DFT (PBEsol) predicts that ordered Ti$_{2}$In$_{0.5}$Al$_{0.5}$C (No. 187) ((0001) in-plane biaxial strain of +1.5%) has a strain normal to the (0001) plane of -0.670 %.

r2SCAN+D3(BJ) gives the titanium molybdenum sulfide TiMoS$_{4}$ (No. 187) ((0001) in-plane biaxial strain of +1.5%) a strain normal to the (0001) plane of -0.538 %.

DFT (PBE) predicts that intermetallic PdAu$_{2}$In$_{3}$ (No. 160) ((0001) in-plane biaxial strain of +1.5%) has a strain normal to the (0001) plane of -1.803 %.

DFT (PBEsol) predicts that intermetallic Ag$_{2}$Cu$_{2}$Al (No. 160) ((0001) in-plane biaxial strain of -1.6%) has a strain normal to the (0001) plane of 1.310 %.

DFT (PBEsol) gives the silver arsenide Ag$_{5}$As (No. 155) ((0001) in-plane biaxial strain of +0.8%) a strain normal to the (0001) plane of -0.839 %.

DFT (PBEsol) predicts that the titanium oxide TiO$_{2}$ (No. 181) ((0001) in-plane biaxial strain of -2%) has a strain normal to the (0001) plane of 2.606 %.

DFT (PBE) predicts that Hf2Ti2CN3 (R3m) (+1% biaxial strain in the (0001) plane) has a strain normal to the (0001) plane of -0.616 %.

DFT (PBEsol) predicts that ordered CdS$_{0.5}$Se$_{0.5}$ (No. 160) ((0001) in-plane biaxial strain of +1%) has a strain normal to the (0001) plane of -0.890 %.

DFT (PBEsol) predicts that alpha-MoB$_{2}$ (No. 191) ((0001) in-plane biaxial strain of -3%) has a strain normal to the (0001) plane of 2.939 %.

DFT (PBEsol) predicts that Hf$_{2}$CN (No. 166) ((0001) in-plane biaxial strain of -0.5%) has a strain normal to the (0001) plane of 0.299 %.

DFT (PBEsol) predicts that ordered In$_{0.6}$Ga$_{0.4}$Sb (No. 160) ((0001) in-plane biaxial strain of +0.75%) has a strain normal to the (0001) plane of -0.441 %.

DFT (PBEsol) gives ordered In$_{0.5}$Ga$_{0.5}$P$_{0.5}$As$_{0.5}$ (No. 156) ((0001) in-plane biaxial strain of -2.4%) a strain normal to the (0001) plane of 1.174 %.

PBE+D3(BJ) gives WMoS3Se (P3m1) (-0.8% biaxial strain in the (0001) plane) a strain normal to the (0001) plane of 0.283 %.

DFT (PBE) gives the magnesium scandium aluminum oxide MgScAlO$_{4}$ (No. 160) ((0001) in-plane biaxial strain of +1.5%) a strain normal to the (0001) plane of -1.274 %.

DFT (PBEsol) gives ordered Ga$_{0.25}$Al$_{0.75}$N (No. 156) ((0001) in-plane biaxial strain of +1.5%) a strain normal to the (0001) plane of -0.851 %.

DFT (PBE) gives the cobalt nickel oxide CoNiO$_{2}$ (No. 166) ((0001) in-plane biaxial strain of -1.2%) a strain normal to the (0001) plane of 1.335 %.

DFT (PBE) gives Sc$_{2}$H$_{3}$P$_{3}$O$_{9}$ (No. 176) ((0001) in-plane biaxial strain of +3.6%) a strain normal to the (0001) plane of -0.676 %.

rev-vdW-DF2 predicts that NbWS$_{2}$Te$_{2}$ (No. 187) ((0001) in-plane biaxial strain of -2.4%) has a strain normal to the (0001) plane of 0.959 %.

PBE+D3(BJ) gives Sn$_{3}$SSe$_{5}$ (No. 156) ((0001) in-plane biaxial strain of +2%) a strain normal to the (0001) plane of -2.425 %.

DFT-LDA gives Cs2In2Br3F3 (R3m) (+1.2% biaxial strain in the (0001) plane) a strain normal to the (0001) plane of -0.918 %.

DFT (PBEsol) gives GeSb$_{2}$Se$_{4}$ (No. 166) ((0001) in-plane biaxial strain of -0.75%) a strain normal to the (0001) plane of 1.242 %.

DFT (PBE) gives the lead niobium oxide PbNb$_{2}$O$_{6}$ (No. 146) ((0001) in-plane biaxial strain of +1%) a strain normal to the (0001) plane of -0.067 %.

PBE+D3(BJ) gives TiReS$_{3}$Se (No. 156) ((0001) in-plane biaxial strain of -1%) a strain normal to the (0001) plane of 0.240 %.

DFT (PBE) predicts that the lutetium nickel iron oxide LuNiFeO$_{4}$ (No. 160) ((0001) in-plane biaxial strain of -3%) has a strain normal to the (0001) plane of 2.941 %.